Pt2B (No. 194), substitutional Cl on the B site, 1 out of 8 | PBEsol | substitution energy 3.68 eV
Ca2Ir3PdGe4 (No. 115) | PBEsol | DOS within ~0.4 eV of EF 0.510 states/eV per atom
MnSn4Te5 (I4), (110) surface, 6.9 Å film | r2SCAN+rVV10 (remark: not the ground state) | computed VBM–CBM gap 0.91 eV
CrPd2O6 (C2/m), sheet, 1 layer | N12 | work function Φ 7.29 eV
Ag5F4Br (No. 87) | PBEsol | lowest optical phonon frequency at Γ (imaginary shown as negative) -49.46 cm-1
BeZnCd4Te6 (Cm) | PET-MAD-S 1.6 (machine-learned potential) | enthalpy of formation -0.56 eV per atom
Nb5WC2N4 (P3m1), B substituting for N (site 4 of 4), 1 in 16 | HSE06 | DOS within ~0.4 eV of EF 0.276 states/eV per atom
Ca2HgBr6 (No. 12) | LDA (remark: doubtful: it includes the strain energy of another functional's geometry) | enthalpy of formation -1.80 eV per atom
PuPd2 (No. 227) | PBEsol | magnetization M 1.81 μB/atom
Ag3Zn4Al4(100) surface (No. 2), 9.4 Å thick film | HSE06 | computed VBM–CBM gap 0.00 eV
La2H4BrCl (P2/m) | PET-MAD-S 1.6+D3(BJ) (machine-learned potential) | atomic volume 18.0 A^3/atom
Ru2CoAl3(101) surface (No. 123), 5.6 Å thick film | HSE06 (remark: doubtful: the cells may be in different spin or electronic states, so their differences needn't come from the stated change) | work function Φ 4.15 eV